compound & symmetry & method & shear modulus G [GPa] & Young's modulus (Y) [GPa] \\
\hline
Nd$_{3}$Sc$_{2}$Ga$_{3}$O$_{12}$ garnet & - & r²SCAN & 80 & 205 \\
Al32AsP31 & P-43m & r²SCAN & 51 & 129 \\
barium tin arsenide (BaSnAs$_{2}$) & I4/mcm & r2SCAN+rVV10 & 29 & 72 \\
Ti-Pd-Au compound Ti$_{6}$PdAu & Pm$\bar{3}$ & GGA-PBEsol & 65 & 170 \\